Calculated properties

compound	symmetry	case	theory	negative of the reaction energy for F2 uptake [eV per molecule]	first-step gravimetric F2 capacity [%]
Zr5GeSb3	#193	species: F2, start: crystal	PBE	8.62	19.8